{"formula": "Cu8Bi", "sg": "P3", "xc": "r2SCAN meta-GGA", "density [g/cm³]": 9.34, "energy above competing phases [meV/atom]": 33, "cohesive energy [eV/atom]": 3.68, "states at Fermi level [per eV per atom]": 0.29}
{"formula": "CrTi2Te2", "sg": "I4/mmm", "xc": "r2SCAN meta-GGA", "bulk modulus [GPa]": 30}
{"formula": "Rh3Ge7", "sg": "Im-3m", "xc": "r2SCAN meta-GGA", "volume [Å³/atom]": 16.3}
{"formula": "Ir4Si3", "sg": "R-3m", "xc": "r2SCAN meta-GGA", "density [g/cm³]": 14.19, "energy above competing phases [meV/atom]": 39, "cohesive energy [eV/atom]": 6.73, "states at Fermi level [per eV per atom]": 0.18}
{"formula": "GeS3", "sg": "C2221", "xc": "r2SCAN+rVV10", "energy of formation [eV/atom]": -0.27}
{"formula": "Sr2CuTaO6", "sg": "Fm-3m", "xc": "r2SCAN meta-GGA", "volume [Å³/atom]": 12.2}
{"formula": "Cu3CdO4", "sg": "Pm-3n", "xc": "r2SCAN+U", "largest atomic moment [μB]": 0.60, "magnetisation [T]": 0.00, "lead of parallel spins over the best other order [meV per magnetic atom]": -70.2}
{"formula": "Y2CoSe", "sg": "Cmcm", "xc": "r2SCAN meta-GGA", "largest atomic moment [μB]": 1.57, "magnetisation [T]": 0.00, "size of the spin polarisation at Fermi level [%]": 0.00, "lead of parallel spins over the best other order [meV per magnetic atom]": -54}